Computed values

4H-SiC [P63mc], vanadium (V, which isn't a vacancy) on Si's site next to a vacancy of C, 4H polytype, charge +2, spin 1/2, on the hexagonal site of C and the quasi-cubic site of Si, about Cs symmetry, nucleus: V with 3 C at 1.93 to 2.06 Å, part of the defect and with the most spin / r2SCAN on HSE06 geometries / site spin magnetisation (Voronoi-cell integration) 0.969 electrons
hexagonal La2O3 [P-3m1], Si on La's site next to interstitial O, charge +2, spin 1/2, about Cs symmetry, nucleus: Si with 4 O at 1.65 to 1.68 Å, part of the defect, 2.96 Å from the atom with the most spin / PBEsol on HSE06 geometries / site spin magnetisation (Voronoi-cell integration) -0.001 electrons
monoclinic HfO2 [P21/c], Y on Hf's site next to interstitial Cu, charge -1, spin 1/2, about C1 symmetry, nucleus: Cu with 3 O at 1.94 to 2.19 Å and 4 Hf at 2.57 to 2.75 Å, part of the defect and with the most spin / DD-PBE0 on HSE06 geometries (remark: this charge is never the stable one) / site spin magnetisation (Voronoi-cell integration) 0.264 electrons
zinc blende GaAs [F-43m, No. 216], $\mathrm{Ta_{Ga}}$, charge 0, spin 1, about Td symmetry, nucleus: Ta with 4 As at 2.52 Å, part of the defect and with the most spin / PBEsol on HSE06 geometries / site spin magnetisation (Voronoi-cell integration) 1.320 electrons
sinoite (Si$_{2}$N$_{2}$O), $\mathrm{Mn_{Si}}$, charge -2, spin 5/2, about C1 symmetry, nucleus: Mn with 1 O at 1.92 Å and 3 N at 1.99 to 2.02 Å, part of the defect and with the most spin / r2SCAN on HSE06 geometries / site spin magnetisation (Voronoi-cell integration) 4.465 electrons
HfZrO$_{4}$ [Pc, No. 7], $\mathrm{La_{Hf}}$-$\mathrm{C_{O}}$ complex, polar orthorhombic phase, Hf and Zr in alternate (001) planes, charge 0, spin 1/2, on the O site with 2 Hf and 2 Zr at a mean 2.19 Å, about C1 symmetry, nucleus: Hf with 6 O at 2.00 to 2.30 Å and 1 C at 2.17 Å, 2.17 Å from the atom with the most spin / HSE06 (remark: this charge is never the stable one) / site spin magnetisation (Voronoi-cell integration) 0.020 electrons / p-orbital spin population in the atom's PAW sphere 0.001 electrons / d-orbital spin population in the atom's PAW sphere 0.018 electrons
cassiterite (SnO$_{2}$), $\mathrm{Sc_{Sn}}$, charge 0, spin 1/2, about Cs symmetry, nucleus: Sn with 6 O at 2.05 to 2.07 Å, 4.84 Å from the atom with the most spin, mean of 2 alike / PBEsol on HSE06 geometries / site spin magnetisation (Voronoi-cell integration) -0.001 electrons
cubic Y$_{2}$O$_{3}$, $\mathrm{Ti_{Y}}$, charge 0, spin 1/2, on the Y site with 6 O at a mean 2.28 Å, about S6 symmetry, nucleus: Y with 6 O at 2.25 to 2.32 Å, 3.46 Å from the atom with the most spin, mean of 6 alike / DD-PBE0 on HSE06 geometries / site spin magnetisation (Voronoi-cell integration) 0.001 electrons
monoclinic ZrO$_{2}$, $\mathrm{Pt_{Zr}}$, charge -3, spin 1/2, about C1 symmetry, nucleus: Pt with 4 O at 2.02 to 2.33 Å and 1 Zr at 2.79 Å, part of the defect and with the most spin / r2SCAN on HSE06 geometries (remark: this charge is never the stable one) / site spin magnetisation (Voronoi-cell integration) 0.611 electrons
diamond-cubic Ge [Fd-3m, No. 227], $\mathrm{Mn_{Ge}}$, at the measured lattice, charge -2, spin 5/2, about Td symmetry, nucleus: Ge with 4 Ge at 2.44 to 2.45 Å, 6.19 Å from the atom with the most spin, mean of 12 alike / HSE06 / site spin magnetisation (Voronoi-cell integration) 0.008 electrons / s contribution to the site's PAW-sphere spin magnetisation 0.002 electrons / p-orbital spin population in the atom's PAW sphere 0.003 electrons
diamond cubic Si [Fd-3m], Bi on Si's site next to interstitial Si, charge 0, spin 1/2, about Cs symmetry, nucleus: Si with 4 Si at 2.29 to 2.36 Å, 3.69 Å from the atom with the most spin, mean of 2 alike / r2SCAN on HSE06 geometries / site spin magnetisation (Voronoi-cell integration) 0.018 electrons
zinc blende InP, $\mathrm{V_{In}}$-$\mathrm{O_{P}}$ complex, charge -1, spin 1/2, about Cs symmetry, nucleus: P with 3 In at 2.51 to 2.53 Å, 3.98 Å from the atom with the most spin, mean of 2 alike / PBEsol on HSE06 geometries / site spin magnetisation (Voronoi-cell integration) 0.042 electrons